Calculated properties

Within r2SCAN+rVV10 with HSE06 band edges, B on the Sb site in cubic GaSb (best-case growth conditions for incorporation, μ_B = 0 eV and μ_Sb = -0.42 eV with the elemental standard states as zero) (remark: an unsure finite-size correction; not checked against measurements) is found to have a formation energy in the -2 charge state with the Fermi level at the valence band maximum of 2.26 eV and a formation energy ΔEf with the Fermi level at the center of the bandgap of 1.38 eV.

Mg in an interstitial position in wurtzite InN (μ_Mg − μ_Mg(elemental) = -1.4 eV) was studied in r2SCAN with HSE06 band edges + a hydrogenic model with r2SCAN's band mass (remark: an unsure finite-size correction; a lower state may be missing; not checked against measurements), where its formation energy in the +1 charge state with the Fermi level at the valence band maximum equals 0.21 eV and its formation energy in the 0 charge state with the Fermi level at the valence band maximum equals 0.88 eV.

Within r2SCAN with HSE06 band edges, Si on N's site in wurtzite GaN in P63mc (in the growth that favours it most, with chemical potentials relative to the elements of -1.24 eV for Si and -1.3 eV for N) (remark: an unsure finite-size correction; not checked against measurements) is found to have a formation energy in the +5 charge state with the Fermi level at the valence band maximum of 2.04 eV and a formation energy in the +4 charge state with the Fermi level at the valence band maximum of 2.72 eV.

Within DFT-HSE06, Ru on the Pb site in tetragonal PbTiO3 in P4mm (each chemical potential set to the energy per atom of the pure element) (remark: a hybrid suits this metal reservoir poorly; not checked against measurements) is found to have a formation energy in the -2 charge state with the Fermi level at the valence band maximum of 6.63 eV.

Cl in an interstitial position in WO3 in P21/c (under the most favourable growth conditions for the dopant, Δμ_Cl = -1.2 eV relative to the elemental phase) was studied in r2SCAN with HSE06 band edges (remark: a lower state may be missing; not checked against measurements), where its formation energy in the +3 charge state with the Fermi level at the valence band maximum equals -1.44 eV, its formation energy in the +2 charge state with the Fermi level at the valence band maximum equals 0.32 eV, its formation energy in the +1 charge state with the Fermi level at the valence band maximum equals 1.47 eV, its formation energy in the 0 charge state with the Fermi level at the valence band maximum equals 4.39 eV, its formation energy in the -1 charge state with the Fermi level at the valence band maximum equals 6.46 eV and its formation energy ΔEf with the Fermi level at the center of the bandgap equals 3.03 eV.

Within r2SCAN with HSE06 band edges, P on O's site in anatase TiO2 in I41/amd (in the growth that favours it most, with chemical potentials relative to the elements of -0.02 eV for P and -3.69 eV for O) (remark: not checked against measurements) is found to have a formation energy in the +5 charge state with the Fermi level at the valence band maximum of -13.89 eV, a formation energy in the +3 charge state with the Fermi level at the valence band maximum of -6.91 eV, a formation energy in the +1 charge state with the Fermi level at the valence band maximum of -0.12 eV and a formation energy in the -1 charge state with the Fermi level at the valence band maximum of 6.53 eV.

Interstitial Fe in monoclinic ZrO2 in P21/c (with the pure elements as reservoirs) was studied in DFT-HSE06 (remark: a lower state may be missing; a hybrid suits this metal reservoir poorly; not checked against measurements), where its formation energy in the 0 charge state with the Fermi level at the valence band maximum equals 3.59 eV and its formation energy in the -1 charge state with the Fermi level at the valence band maximum equals 8.48 eV.

C in an interstitial position in wurtzite AlN in P63mc (under the most favourable growth conditions for the dopant, Δμ_C = 0 eV relative to the elemental phase) was studied in r2SCAN with HSE06 band edges (remark: a lower state may be missing; not checked against measurements), where its formation energy in the +2 charge state with the Fermi level at the valence band maximum equals 1.83 eV, its formation energy in the +1 charge state with the Fermi level at the valence band maximum equals 3.88 eV, its formation energy in the 0 charge state with the Fermi level at the valence band maximum equals 6.75 eV, its formation energy in the -1 charge state with the Fermi level at the valence band maximum equals 10.62 eV, its formation energy in the -2 charge state with the Fermi level at the valence band maximum equals 15.02 eV and its formation energy ΔEf with the Fermi level at the center of the bandgap equals 6.68 eV.

Within r2SCAN+rVV10 with HSE06 band edges, As on S's site in 2H-WS2 in P63/mmc (in the growth that favours it most, with chemical potentials relative to the elements of 0 eV for As and -1.23 eV for S) (remark: not checked against measurements) is found to have a formation energy in the -1 charge state with the Fermi level at the valence band maximum of 1.03 eV and a formation energy ΔEf with the Fermi level at the center of the bandgap of 0.24 eV.

As on the Zr site in Pb2ZrTiO6 in R3m (best-case growth conditions for incorporation, μ_As = -0.15 eV and μ_Zr = -6.65 eV with the elemental standard states as zero) was studied in r2SCAN with HSE06 band edges (remark: not checked against measurements), where its formation energy in the +1 charge state with the Fermi level at the valence band maximum equals -1.05 eV, its formation energy in the 0 charge state with the Fermi level at the valence band maximum equals 1.44 eV, its formation energy in the -1 charge state with the Fermi level at the valence band maximum equals 3.18 eV and its formation energy ΔEf with the Fermi level at the center of the bandgap equals 0.89 eV.

Within r2SCAN+rVV10 with HSE06 band edges, Na on the Mo site in 3R-MoS2 in R3m (best-case growth conditions for incorporation, μ_Na = -1.89 eV and μ_Mo = -2.72 eV with the elemental standard states as zero) (remark: not checked against measurements) is found to have a formation energy in the +1 charge state with the Fermi level at the valence band maximum of 4.98 eV, a formation energy in the 0 charge state with the Fermi level at the valence band maximum of 4.80 eV, a formation energy in the -1 charge state with the Fermi level at the valence band maximum of 5.03 eV, a formation energy in the -2 charge state with the Fermi level at the valence band maximum of 5.89 eV and a formation energy ΔEf with the Fermi level at the center of the bandgap of 4.32 eV.

Within DFT-HSE06, La on the Y site in YAG (Y3Al5O12) (each chemical potential set to the energy per atom of the pure element) (remark: not converged with the cell's size; a hybrid suits this metal reservoir poorly; not checked against measurements) is found to have a formation energy in the -1 charge state with the Fermi level at the valence band maximum of 7.12 eV.

Au in an interstitial position in diamond-cubic Ge (each chemical potential set to the energy per atom of the pure element) was studied in DFT-HSE06 (remark: an unsure finite-size correction; a lower state may be missing; the guest may have taken a host atom's site; not checked against measurements), where its formation energy in the -1 charge state with the Fermi level at the valence band maximum equals 3.61 eV.

Sb on the Ga site in GaAl7N8 in Cm (ordered alloy, under the most favorable growth conditions for the defect, Δμ_Sb = -0.2 eV and Δμ_Ga = -0.27 eV relative to the elemental phases) was studied in r2SCAN with HSE06 band edges (remark: an unsure finite-size correction; not checked against measurements), where its formation energy in the +2 charge state with the Fermi level at the valence band maximum equals -0.97 eV, its formation energy in the -4 charge state with the Fermi level at the valence band maximum equals 26.64 eV and its formation energy ΔEf with the Fermi level at the center of the bandgap equals 4.26 eV.

Within r2SCAN+rVV10 with HSE06 band edges + a hydrogenic model with r2SCAN's band mass, Na in an interstitial position in zincblende InAs in F-43m (under the most favourable growth conditions for the dopant, Δμ_Na = -0.7 eV relative to the elemental phase) (remark: a lower state may be missing; not checked against measurements) is found to have a formation energy in the 0 charge state with the Fermi level at the valence band maximum of 0.31 eV.

F in an interstitial position in 2H-MoSe2 (under the most favourable growth conditions for the dopant, Δμ_F = -2.8 eV relative to the elemental phase) was studied in r2SCAN+rVV10 with HSE06 band edges + a hydrogenic model with r2SCAN's band mass (remark: a lower state may be missing; not checked against measurements), where its formation energy in the 0 charge state with the Fermi level at the valence band maximum equals 2.10 eV.

Within r2SCAN with HSE06 band edges, Hf on Nb's site in ferroelectric LiNbO3 in R3c (in the growth that favours it most, with chemical potentials relative to the elements of -9.21 eV for Hf and -7.72 eV for Nb) (remark: not checked against measurements) is found to have a formation energy in the +3 charge state with the Fermi level at the valence band maximum of -1.07 eV, a formation energy in the +2 charge state with the Fermi level at the valence band maximum of 0.07 eV, a formation energy in the +1 charge state with the Fermi level at the valence band maximum of 1.25 eV, a formation energy in the -1 charge state with the Fermi level at the valence band maximum of 3.18 eV and a formation energy ΔEf with the Fermi level at the center of the bandgap of 0.66 eV.

Si on the As site in As2Se3 in C2/m (4i Wyckoff site, 6 Se neighbours, mean distance 2.68 Å, most favourable growth conditions, Δμ_Si = -1.1 eV and Δμ_As = 0 eV relative to the elemental phases) was studied in r2SCAN+rVV10 with HSE06 band edges + a hydrogenic model with r2SCAN's band mass (remark: not checked against measurements), where its formation energy in the 0 charge state with the Fermi level at the valence band maximum equals 1.20 eV.

H on the Se site in orthorhombic Sb2Se3 in Pnma (4c site, 3 Sb neighbors, mean distance 2.87 Å, chemical potentials giving the lowest formation energy: Δμ(H) = -0.71 eV, Δμ(Se) = -0.48 eV (elemental references)) was studied in r2SCAN+rVV10 with HSE06 band edges (remark: not checked against measurements), where its formation energy in the +1 charge state with the Fermi level at the valence band maximum equals 0.81 eV, its formation energy in the 0 charge state with the Fermi level at the valence band maximum equals 1.89 eV, its formation energy in the -1 charge state with the Fermi level at the valence band maximum equals 2.77 eV and its formation energy ΔEf with the Fermi level at the center of the bandgap equals 1.52 eV.

B on the W site in 2H-WSe2 (best-case growth conditions for incorporation, μ_B = -0.44 eV and μ_W = -1.77 eV with the elemental standard states as zero) was studied in r2SCAN+rVV10 with HSE06 band edges (remark: not checked against measurements), where its formation energy in the +1 charge state with the Fermi level at the valence band maximum equals 3.55 eV, its formation energy in the 0 charge state with the Fermi level at the valence band maximum equals 3.54 eV, its formation energy in the -1 charge state with the Fermi level at the valence band maximum equals 4.16 eV, its formation energy in the -2 charge state with the Fermi level at the valence band maximum equals 5.22 eV, its formation energy in the -3 charge state with the Fermi level at the valence band maximum equals 6.86 eV and its formation energy ΔEf with the Fermi level at the center of the bandgap equals 3.41 eV.

Within r2SCAN with HSE06 band edges, Cd on the Y site in C-type Y2O3 (8a site, 6-fold coordinated by O, average neighbour distance 2.28 Å, at the chemical potentials giving the lowest formation energy, μ_Cd = -1.42 eV and μ_Y = -8.04 eV referenced to the elements) (remark: not checked against measurements) is found to have a formation energy in the -1 charge state with the Fermi level at the valence band maximum of 3.01 eV, a formation energy in the -2 charge state with the Fermi level at the valence band maximum of 8.69 eV, a formation energy in the -3 charge state with the Fermi level at the valence band maximum of 13.78 eV and a formation energy ΔEf with the Fermi level at the center of the bandgap of 0.18 eV.

I on the Ge site in zincblende GeSi (best-case growth conditions for incorporation, μ_I = -1.06 eV and μ_Ge = 0 eV with the elemental standard states as zero) was studied in r2SCAN with HSE06 band edges (remark: an unsure finite-size correction; not checked against measurements), where its formation energy in the +3 charge state with the Fermi level at the valence band maximum equals 4.41 eV.

Within r2SCAN with HSE06 band edges, Be on Al's site in zinc-blende AlAs in F-43m (in the growth that favours it most, with chemical potentials relative to the elements of -0.1 eV for Be and -0.95 eV for Al) (remark: not checked against measurements) is found to have a formation energy in the -1 charge state with the Fermi level at the valence band maximum of 1.16 eV and a formation energy ΔEf with the Fermi level at the center of the bandgap of 0.12 eV.

As on the Al site in normal spinel MgAl2O4 (best-case growth conditions for incorporation, μ_As = 0 eV and μ_Al = -5 eV with the elemental standard states as zero) was studied in r2SCAN with HSE06 band edges (remark: an unsure finite-size correction; not checked against measurements), where its formation energy in the -3 charge state with the Fermi level at the valence band maximum equals 21.46 eV and its formation energy in the -4 charge state with the Fermi level at the valence band maximum equals 28.32 eV.